Computed values

[r²SCAN] tetragonal Nb-Pd-Cu compound NbPd6Cu (P4/mmm), Cu_Pd⁰ (next to 4 Cu and 8 Pd), calculated in a cell of 32 atoms: average nearest-neighbor outward relaxation at the defect site = -0.020 Å, greatest distance moved by any host atom = 0.035 Å
[r²SCAN] cubic Zr-Cu-Zn compound ZrCu4Zn (F-43m), Zr_Cu⁰, calculated in a cell of 24 atoms: average nearest-neighbor outward relaxation at the defect site = 0.088 Å, greatest distance moved by any host atom = 0.104 Å
[r²SCAN] hexagonal Ru-Pt compound Ru5Pt (P-62m), V_Ru⁰ (next to 2 Pt and 10 Ru), calculated in a cell of 36 atoms: average nearest-neighbor outward relaxation at the defect site = -0.008 Å, greatest distance moved by any host atom = 0.051 Å
[r²SCAN] InGa6As6Sb (Cm), neutral Ga vacancy (site 3 of 6), 42-atom cell: average nearest-neighbor outward relaxation at the defect site = -0.163 Å, greatest distance moved by any host atom = 0.228 Å
[r²SCAN] hexagonal Sc3C2Sb (P63/mmc), V_Sc⁰ (6-fold site), calculated in a cell of 36 atoms: average nearest-neighbor outward relaxation at the defect site = 0.086 Å, greatest distance moved by any host atom = 0.098 Å
[r²SCAN] Ag2Cu (P4/mmm), neutral Ag-on-Cu antisite, 24-atom cell: average nearest-neighbor outward relaxation at the defect site = 0.044 Å, greatest distance moved by any host atom = 0.073 Å
[r²SCAN] triclinic ordered InP0.5Sb0.5 (P-1), P_In⁰ (next to 1 P and 4 Sb), calculated in a cell of 36 atoms: average nearest-neighbor outward relaxation at the defect site = -0.146 Å, greatest distance moved by any host atom = 0.848 Å
[r²SCAN] monoclinic Sr-La-Ag-Al compound SrLa2Ag2Al7 (C2/m), V_La⁰, calculated in a cell of 36 atoms: average nearest-neighbor outward relaxation at the defect site = -0.025 Å, greatest distance moved by any host atom = 0.232 Å
[r²SCAN] cubic V-Mn-Fe-Co compound VMnFeCo (F-43m), Vac_Co⁰, calculated in a cell of 32 atoms (remark: doubtful): average nearest-neighbor outward relaxation at the defect site = -0.055 Å, greatest distance moved by any host atom = 0.091 Å
[r²SCAN] Ca2ScPt4Al3 (P-4m2), neutral Sc-on-Al antisite (8-fold site), 30-atom cell: average nearest-neighbor outward relaxation at the defect site = 0.048 Å, greatest distance moved by any host atom = 0.097 Å
[r²SCAN] triclinic ordered In0.6Ga0.4P0.8Sb0.2 (P1), Ga_In⁰ (site 1 of 3), calculated in a cell of 40 atoms: average nearest-neighbor outward relaxation at the defect site = -0.147 Å, greatest distance moved by any host atom = 0.156 Å
[r²SCAN] LiFeO3 (P1), neutral O vacancy (site 6 of 6), 30-atom cell (remark: not the ground state): average nearest-neighbor outward relaxation at the defect site = 0.194 Å, greatest distance moved by any host atom = 0.468 Å
[r²SCAN] cubic Ag-In-Bi compound AgInBi (F-43m), V_Bi⁰, calculated in a cell of 24 atoms: average nearest-neighbor outward relaxation at the defect site = -0.080 Å, greatest distance moved by any host atom = 0.113 Å
[r²SCAN] rhombohedral La-Pd-Ag compound La3Pd2Ag (R-3c), V_La⁰, calculated in a cell of 24 atoms: average nearest-neighbor outward relaxation at the defect site = 0.011 Å, greatest distance moved by any host atom = 0.204 Å
[r²SCAN] In4PAs2Sb (P-42m), neutral P vacancy, 32-atom cell: average nearest-neighbor outward relaxation at the defect site = -0.268 Å, greatest distance moved by any host atom = 0.538 Å
[HSE] Y2Sc4O9 (Cm), neutral Sc-on-Y antisite (site 2 of 2), 30-atom cell: average nearest-neighbor outward relaxation at the defect site = -0.058 Å, greatest distance moved by any host atom = 0.238 Å
[HSE] monoclinic NiCs2P2S6 (P21/c), S_P⁰, calculated in a cell of 44 atoms: average nearest-neighbor outward relaxation at the defect site = 0.023 Å, greatest distance moved by any host atom = 0.626 Å
[r²SCAN] trigonal TiNb2SiC4 (P3m1), V_C⁰ (next to 4 Nb), calculated in a cell of 32 atoms: average nearest-neighbor outward relaxation at the defect site = -0.186 Å, greatest distance moved by any host atom = 0.217 Å
[r²SCAN] orthorhombic CaRh2B2 (calcium rhodium boride) (Fddd), V_Ca⁰, calculated in a cell of 30 atoms: average nearest-neighbor outward relaxation at the defect site = 0.007 Å, greatest distance moved by any host atom = 0.073 Å
[r2SCAN+D3(BJ)] orthorhombic C3N (Cmmm), C_N⁰, calculated in a cell of 32 atoms: average nearest-neighbor outward relaxation at the defect site = 0.128 Å, greatest distance moved by any host atom = 0.488 Å
[r²SCAN] monoclinic ordered In0.375Ga0.5Al0.125As (Cm), V_In⁰ (site 2 of 3), calculated in a cell of 32 atoms: average nearest-neighbor outward relaxation at the defect site = -0.219 Å, greatest distance moved by any host atom = 0.333 Å
[r²SCAN] YRu2GeP (I4mm), neutral Y vacancy, 25-atom cell: average nearest-neighbor outward relaxation at the defect site = 0.004 Å, greatest distance moved by any host atom = 0.046 Å
[HSE] monoclinic K2AgVS4 (potassium silver vanadium sulfide) (C2/c), neutral vanadium on the Ag site, calculated in a cell of 32 atoms: average nearest-neighbor outward relaxation at the defect site = -0.310 Å, greatest distance moved by any host atom = 0.389 Å
[GGA-PBEsol] orthorhombic PbFe2HfO6 (lead iron hafnium oxide) (Amm2), V_O⁰ (next to 2 Fe and 1 Hf), calculated in a cell of 30 atoms (remark: not the ground state): average nearest-neighbor outward relaxation at the defect site = 0.007 Å, greatest distance moved by any host atom = 0.381 Å
[r²SCAN] hexagonal Ba2AgAuAs2 (barium silver gold arsenide) (P-6m2), V_Ba⁰, calculated in a cell of 24 atoms: average nearest-neighbor outward relaxation at the defect site = -0.025 Å, greatest distance moved by any host atom = 0.108 Å
[r2SCAN+D3(BJ)] TaW3S5Se3 (Cm), neutral S vacancy (site 5 of 5), 24-atom cell: average nearest-neighbor outward relaxation at the defect site = -0.041 Å, greatest distance moved by any host atom = 0.079 Å
[r²SCAN] MgMn2SnO6 (R3), neutral Mn vacancy (site 1 of 2), 40-atom cell: average nearest-neighbor outward relaxation at the defect site = 0.244 Å, greatest distance moved by any host atom = 0.282 Å
[r²SCAN] rhombohedral RbNa2AcI6 (rubidium sodium actinium iodide) (R3), V_I⁰ (3-fold site), calculated in a cell of 30 atoms: average nearest-neighbor outward relaxation at the defect site = -0.365 Å, greatest distance moved by any host atom = 1.762 Å
[GGA-PBEsol] rhombohedral ordered In0.25Al0.75As0.375Sb0.625 (R3m), V_Al⁰ (site 4 of 6), calculated in a cell of 48 atoms: average nearest-neighbor outward relaxation at the defect site = -0.196 Å, greatest distance moved by any host atom = 0.768 Å
[r²SCAN] monoclinic Ca3Sc2HfAs6 (calcium scandium hafnium arsenide) (C2/m), V_As⁰ (site 2 of 2), calculated in a cell of 36 atoms: average nearest-neighbor outward relaxation at the defect site = 0.215 Å, greatest distance moved by any host atom = 0.333 Å
[r²SCAN] AuSn2Sb (R-3m), neutral Sb-on-Au antisite, 28-atom cell: average nearest-neighbor outward relaxation at the defect site = 0.152 Å, greatest distance moved by any host atom = 0.162 Å
[r²SCAN] tetragonal Mg-In-Al compound MgInAl (I4mm), Al_Mg⁰, calculated in a cell of 27 atoms: average nearest-neighbor outward relaxation at the defect site = -0.027 Å, greatest distance moved by any host atom = 0.046 Å